crystal & space group & case & method & remark & result & lab value \\
\hline
MgSnBi2 & I-42d & - & GGA-PBEsol & - & elastic stiffness coefficient c44 14.70 GPa; Voigt-Reuss-Hill Poisson ratio ν_VRH 0.356; longitudinal sound velocity vl (polycrystalline) 2.760 km/s; shear sound speed (polycrystalline) 1.304 km/s; Debye temperature ΘD from the average sound velocity 130.8 K & - \\
Mg2HgO3 & Cmcm & - & EV93 & - & mean density of states in a window of roughly ±0.4 eV centred on EF 0.053 states/eV per atom & - \\
LuCr2Si2 & I4/mmm & - & HSE & - & average volume per atom 16.9 Å3/atom & - \\
anti-ThCr2Si2-type Er2BiO2 & I4/mmm & - & TM & - & mean density of states in a window of roughly ±0.2 eV centred on EF 2.086 states/eV per atom; spin polarization near the Fermi level -93.93 %; largest single-site spin moment (m_max) 2.777 μ_B & - \\
RuSi2 & I4/mcm & - & SevenNet-0 (machine-learned potential) & - & heat of formation -0.43 eV/atom & RuSi2 (phase not stated): formation enthalpy = -16 kcal/mol (298 K) \\
Be2Cd2S3Se & P3m1 & - & r²SCAN & - & me* 0.22 m₀ & - \\
Hf10PbSi & C2/m & - & BLYP & - & mean density of states in a window of roughly ±0.4 eV centred on EF 0.984 states/eV per atom & - \\
BaPtP2 & P2/m & - & MACE-MPA-0 (machine-learned potential) & - & min. optical phonon freq. at Γ (imag. as negative) 74.75 cm-1 & - \\
K2Li4AsSb & Pmm2 & - & TASK & - & theoretical band-gap energy 2.51 eV & - \\
LiLaSTe & P3m1 & - & WC & without LO-TO splitting & highest-frequency Γ mode without LO–TO splitting 374 cm-1 & - \\
K2Li2SnTe4 & Fmm2 & - & r²SCAN & - & average volume per atom 32.3 Å3/atom & - \\
In2Ga2AlAs5 & I-4m2 & -0.8% biaxial strain in the (001) plane & PET-OMat-S (machine-learned potential) & - & average volume per atom 25.8 Å3/atom & - \\